DFT results

We ran r²SCAN+rVV10 shifted to the HSE06 gap on CsK2PdO2 (Pnnm) and found that its computed excess of the optical onset over the energy gap is 0.08 eV, its threshold energy for direct absorption of 10 per micrometer is 1.94 eV, its direct absorption coefficient at 589 nm is 0.00 per μm and its limiting efficiency of a 0.5-micrometre-thick solar cell based on the direct absorption spectrum is 8.3 %.
We ran r²SCAN+rVV10 shifted to the HSE06 gap on Mn2TeS6 (C2/m) and found that its computed excess of the optical onset over the energy gap is 0.41 eV, its threshold energy for direct absorption of 10 per micrometer is 1.27 eV, its direct absorption coefficient at 589 nm is 35 per μm and its limiting efficiency of a 0.5-micrometre-thick solar cell based on the direct absorption spectrum is 2.1 %.
We ran r²SCAN+rVV10 shifted to the HSE06 gap on Sr2AuP (R-3m) and found that its computed excess of the optical onset over the energy gap is 0.22 eV, its threshold energy for direct absorption of 10 per micrometer is 1.77 eV, its direct absorption coefficient at 589 nm is 16 per μm and its limiting efficiency of a 0.5-micrometre-thick solar cell based on the direct absorption spectrum is 23.7 %.
When Sr2GeSe2S2 (P21/m) is calculated with r²SCAN+rVV10 shifted to the HSE06 gap, the computed excess of the optical onset over the energy gap is 0.43 eV, the threshold energy for direct absorption of 10 per micrometer is 3.64 eV, the direct absorption coefficient at 589 nm is 0.00 per μm and the limiting efficiency of a 0.5-micrometre-thick solar cell based on the direct absorption spectrum is 6.5 %.